formula	symmetry	system	method	remark	result	measured
Mo2Si	I4/mcm	(110) surface, ending in half a plane of Mo over 2 Mo	r2SCAN	-	vacuum work function 4.37 eV	-
Sr2SiTe2S2	P21/m, #11	(10-4) facet, terminated by Sr0.5Te0.5 (out of Sr2SiTe2S2), with a half-occupied layer of Sr2SiTe2S2, Sr1.5SiTe1.5S2 (out of Sr2SiTe2S2) and Sr2SiTe2S2 beneath	r²SCAN+rVV10	-	directionally averaged tensile surface stress 0.2 N/m	-
Li8NbO6	P-1, #2	-	r2SCAN	-	formation energy from the elements -2.19 eV/atom	-
monoclinic ZrO2	P21/c	Al on Zr's site next to Sc on Zr's site	HSE06	the host may rearrange around Al_Zr–Sc_Zr(0)	metastable (0/-) thermodynamic transition level above the valence band edge 1.48 eV; metastable (0/-) thermodynamic transition level below the conduction band edge 3.73 eV	-
diamond-cubic C	-	oxygen diffusing interstitially, net charge 0	CCSD(T) embedded in RPA+	HSE06's own value at that k-point differs by 0.53 eV from that with the cell's usual sampling, so the defect's levels disperse or its state differs	migration energy for three-dimensional diffusion 3.24 eV	-
Ba2CaWO6	I4/m, #87	calcium vacancy (V_{Ca}), at the defect's most favorable μ limit	r²SCAN with HSE06 band edges	-	defect formation energy at the valence band maximum (q = +1) 1.39 eV; defect formation energy at the valence band maximum (q = -2) 5.42 eV	-
Y2AlCrO6	P21/c, #14	-	r²SCAN+U	-	magnetic moment per atom 0.00 μB/atom	-
Ba2Cu2ThS5	C2/m, #12	(001) facet, terminated by a half-occupied layer of S, with BaS beneath	r2SCAN	-	E_surf 0.78 J m⁻²	-
BaTe	P63/mmc, #194	oxygen atom occupying a tellurium lattice site (O_{Te})	r²SCAN+rVV10 with HSE06 band edges	-	zero-phonon line energy E_ZPL for capture of an electron by the defect with charge +2 1.37 eV; structural relaxation energy after a defect of charge +2 captures an electron 0.69 eV; average phonon energy for electron capture in charge state +2 11 meV; lower bound on the Huang–Rhys factor S for electron capture in charge state +2 63.3; classical nonradiative multiphonon (NMP) barrier for electron capture in charge state +2 0.17 eV; emission peak energy for radiative electron capture in charge state +2 0.68 eV	-
BaSc4Si5O17	P21/m, #11	(100) facet, terminated by 2 O, with Sc2O7 beneath, from the bulk band edges	r2SCAN	-	ionization potential 7.31 eV	-
ScAsS3	Pnma, #62	fluorine atom occupying a sulfur lattice site (F_{S}), Wyckoff position 4c at (0.49, 0.25, 0.62)	r²SCAN+rVV10 with HSE06 band edges	-	(+/0) thermodynamic transition level above the valence band edge 1.56 eV; (+/0) thermodynamic transition level below the conduction band edge 0.03 eV	-
wurtzite ZnSe	-	(11-20) facet, ZnSe-terminated, with ZnSe beneath, from the bulk band edges	HSE06	-	ionization potential 6.24 eV	ZnSe (phase not stated): ionisation energy = 6.82 eV (photothreshold)